Sn3CGe2 (P-4m2), -0.75% uniaxial strain along [001]
functional: r2SCAN
atomic volume: 24 Å3/atom